Compound & Space group & System & Theory & Remark & Result \\
\hline
SnSi2 & I41/amd & - & PBEsol on HSE06 bands + spin-orbit coupling & - & electron mobility at 300 K (in the basal plane) 2003 cm²/(V s); electron mobility at 300 K (normal to the strained plane) 2003 cm²/(V s); hole mobility at 300 K (mean over directions) 4020 cm²/(V s); hole mobility at 300 K (in the basal plane) 4038 cm²/(V s); hole mobility at 300 K (in the strained plane, on average) 4011 cm²/(V s); hole mobility at 300 K (normal to the strained plane) 4038 cm²/(V s) \\
BGaP$_{2}$ & P$\bar{4}$m2 & at 2 GPa & PBEsol on HSE06 bands + spin-orbit coupling & doubtful & electron mobility at 300 K (in the basal plane) 1069 cm²/(V s); hole mobility at 300 K (mean over directions) 790.5 cm²/(V s); hole mobility at 300 K (along c) 889.8 cm²/(V s) \\